Task: estimate the r²SCAN+rVV10 result for asymmetric-dimer Si0.5Ge0.5(100)-p(2×2) dosed from the pristine state to 3.3 adsorbed O per nm² (surface unit cell of 1.23 nm²) (remark: a rebuilt layer, which a real surface needn't reach; from a provisional projection; one random arrangement of the alloy).
Answer: mean ICOHP per O-Si bond, added O with 2 Si neighbors -8.27 eV and mean ICOBI per O–Si bond, added O with 2 Si neighbors 0.75